First-principles data

compound  symmetry  method  remark  ω_max(Γ) [cm-1]
C₇H₁₀NO₅P  P1̄  r²SCAN+D3(BJ)  without LO-TO splitting  3239